Computed values

Task: estimate the r2SCAN+rVV10 result for Ba2AuNpS5 (Cmc2_1).
Answer: net spin moment with SOC 0.17 μB per formula unit

Q: What does r2SCAN+U+rVV10 give for Tl2MnBr4Cl2 (I4/mmm)?
A: The heat of formation is -0.94 eV atom⁻¹.

Task: estimate the DFT (r2SCAN) result for Fr2NaAsO4 (P2_1/m).
Answer: magnitude of the As quadrupole coupling constant 10.1 MHz and position of the highest-frequency peak in the arsenic NQR spectrum 5.09 MHz

Task: estimate the DFT (r2SCAN) result for NbSb3O8 (Pc).
Answer: mean Bader effective charge Q_B of Nb 2.92 e, mean Bader effective charge Q_B of Sb 2.40 e and mean Bader effective charge Q_B of O -1.27 e